monolayer of WSe2, recoil ejection of Se from the surface, kick 50° from the outward normal at a random open azimuth to the Se atom, which has 3 Se-W bonds to the surface and is outermost, 1.51 nm² cell at 0 K, one trajectory after a recoil of 7.022 eV by r2SCAN molecular dynamics → displacement of Se along the outward surface normal after 271.16 fs 3.54 Å
amorphous GaZnO_x (Ga/Zn = 1/1), H atom (neighbours Zn at 1.64 Å (which has 3 O), Zn at 1.66 Å (3 O); nearest O at 2.47 and 2.57 Å) at an O vacancy with one H 4.0 Å away (charge -1; as H on metal; the missing O was bonded to 2 Ga and 2 Zn; the metals nearest to the vacant site are Ga at 1.3 Å, Zn at 1.8 Å, Zn at 2.1 Å, Zn at 3.2 Å and Zn at 3.4 Å) by LAK on r2SCAN geometries (remark: such values missed their lab check, which had only other elements; a learned potential made the glass; metals trap two of the electrons) → ²H C_Q 0.074 MHz, η (EFG) 0.37
Si vacancy near the interface in a HfO₂/SiO₂/Si(001) stack, 7.2 Å into the Si from interface 1, the upper (001) face of Si against SiO2, at a site bonded to 4 Si by HSE06 (remark: one site in one model) → spin-only total magnetic moment of the supercell, charge state 0 0.00 μB, shortest Si-Si distance across the vacancy in charge state 0 2.96 Å
hydroxylated h-La₂O₃(0001) with 10.0 OH nm⁻², surface O atom (bonded to O and 5 La; 3.5 Å below the adsorbate-free surface's top heavy atom) beside reacted ClF3 (split into ClF2 (on La) and F (on La)), coverage 0.83 per nm² by r2SCAN on r2SCAN+rVV10 geometries (remark: one of several forms of this termination; the surface is metastable, as it has a lower form; other products may be lower; a little less sure, as it converged slowly) → O Bader charge (core-hole state, incl. hole charge) -0.44 e
isolated W adatom on Ru(0001) with 25% Zn in the top layer by r2SCAN+rVV10 (remark: not checked against measurements; the slab's magnetism may be an artefact; the added element's arrangement is assumed) → ΔE_hop, easy direction 1.801 eV
amorphous In-Zn oxide (In:Zn = 1:1), O atom (of a hydroxyl; neighbours In at 2.08 Å (which has 5 O), In at 2.32 Å (6 O), In at 2.39 Å (6 O); H at 1.013 Å; 1.01 Å from the defect) at interstitial H (charge +1; as a hydroxyl; nearest metals Zn at 2.5 Å, In at 2.6 Å, In at 2.6 Å, In at 2.7 Å and In at 3.1 Å), 1 eV broadening, energy scale calibrated to ZnO's measured peak by r2SCAN with half a core hole (remark: such values missed their lab check; a learned potential made the glass; includes a lasting rearrangement of the glass) → oxygen K-edge XAS onset (0.25 Mb cross-section threshold) 532.28 eV, spectral centroid Ec of the oxygen K-edge absorption in the range 528 to 548 eV 540.08 eV, O K-edge XAS peak position (1st of 2 peaks) 535.4 eV, O K-edge photoabsorption peak location (no. 2 of 2) 542.0 eV
hexagonal vanadium aluminum carbide in P6₃/mmc, #194, Mg diffusing by the vacancy mechanism, on Al's site, paired with a vacancy of Al by PBEsol on r2SCAN geometries (remark: not checked against measurements) → Eb(solute–vacancy), with Eb > 0 for attraction -0.04 eV
rhombohedral Bi2Te3 in R-3m, Ir on Bi's site by DD-RSH-CAM (remark: this method missed its lab check) → only stable charge state 0.00 e